reaction of the NH$_2$O⁻ anion with SiH$_3$–GeH$_3$ (model compound for SiGe) that cleaves the Si–Ge linkage in water, 3 additional explicit water molecules, 1 M etchant, associative mechanism / ωB97M-V/SMD//B3LYP-D4 (remark: this method missed its lab check; no saddle was found, so a constrained structure stands in for it) / ΔG(isolated reactants → transition state 2) for cleavage of the Si–Ge bond at 25 °C: 9.5 kJ mol⁻¹
the aqueous cleavage of the Si-O bond of Si(OSiH3)(OH)2-OSiH3 (a cluster model of SiO2) by H3PO4, no further explicit waters, etchant at 1 mol/L, associative path / LC-ωPBE-D3(BJ)/SMD//B3LYP-D4 (remark: this method missed its lab check; in ωB97M-V/SMD it lies below a neighboring minimum, so is no barrier from that side) / ΔG(isolated reactants → transition state 2) for cleavage of the Si–O bond at 25 °C: 60.9 kJ mol⁻¹